Simulation summary

## AuBe5-type UNi₅, +2% (001) biaxial strain
GAM results
elastic strain energy: 6.806 meV/atom
⟨σ_∥⟩ (tension positive): 4.560 GPa

## Pt₂Al₃ in P3̄m1, #164, ε_[112̄0] = +2%, uniaxial
EAM (force field) results
remark: doubtful: it relaxed to a cell whose proportions differ from the given one's by over 8%
elastic strain energy: -1.712 meV/atom
σ_uniaxial (tensile > 0): -1.224 GPa

## Co₂Al₅ in P6₃/mmc, #194, -0.8% (112̄0) biaxial strain
SevenNet-0 (machine-learned potential) results
elastic strain energy: 0.737 meV/atom
⟨σ_∥⟩ (tension positive): -1.071 GPa

## Sc₄PdPt₂Ga in R3̄m, #166, ε_[0001] = -1.5%, uniaxial
SevenNet-0 (machine-learned potential) results
elastic strain energy: 0.593 meV/atom
σ_uniaxial (tensile > 0): -0.646 GPa

## CsAgS₃ in C2/c, #15, +1% (001) biaxial strain
r²SCAN results
elastic strain energy: 0.319 meV/atom
⟨σ_∥⟩ (tension positive): 0.223 GPa

## Mg₆GeO₈ in Fm3̄m, #225, -0.8% (001) biaxial strain
rigid-ion Morse (force field) results
elastic strain energy: 1.091 meV/atom
⟨σ_∥⟩ (tension positive): -2.194 GPa

## Mn₂Ge in P6₃/mmc, #194, uniaxial strain ∥ [0001]: -3%, transverse dimensions constant
PET-OMat-S (machine-learned potential) results
elastic strain energy: 8.241 meV/atom
σ_uniaxial (tensile > 0): -7.305 GPa

## Ba₂BiBr in R3̄m, #166, -3% (0001) biaxial strain
PET-OMat-S (machine-learned potential) results
elastic strain energy: 10.29 meV/atom
⟨σ_∥⟩ (tension positive): -1.238 GPa

## Zr2TiCo3Cu6 in Fmmm, +1.6% biaxial strain in the (001) plane, other dimensions held
EAM (force field) results
remark: doubtful: it relaxed to a cell whose proportions differ from the given one's by over 8%
elastic strain energy: 5.858 meV/atom
⟨σ_∥⟩ (tension positive): 4.243 GPa

## Au3InBi in P3m1, +3% biaxial strain in the (0001) plane
PET-OMat-S (machine-learned potential) results
elastic strain energy: 8.373 meV/atom
⟨σ_∥⟩ (tension positive): 1.851 GPa

## TiTaRe3 in Fmm2, -1.2% biaxial strain in the (001) plane
PET-MAD-S 1.6 (machine-learned potential) results
elastic strain energy: 4.599 meV/atom
⟨σ_∥⟩ (tension positive): -4.140 GPa

## PdGeS in Pca2₁, #29, +0.75% (010) biaxial strain
optPBE-vdW results
elastic strain energy: 1.277 meV/atom
⟨σ_∥⟩ (tension positive): 1.618 GPa

## W₃CrO₁₂ in Cm, #8, +2% (001) biaxial strain
GGA-PBEsol results
elastic strain energy: 4.497 meV/atom
⟨σ_∥⟩ (tension positive): 3.329 GPa

## SrSnO₃ in Imma, #74, +2% (100) biaxial strain
GGA-PBEsol results
remark: doubtful: two programs disagree under PBEsol
elastic strain energy: 9.532 meV/atom

## MnTiF₆ in P1̄, #2, -2% (010) biaxial strain
PET-OMat-S (machine-learned potential) results
elastic strain energy: 1.759 meV/atom
⟨σ_∥⟩ (tension positive): -0.939 GPa

## Hf₃PbO in Cmcm, #63, -1% (010) biaxial strain
GGA-PBEsol results
remark: doubtful
elastic strain energy: 1.466 meV/atom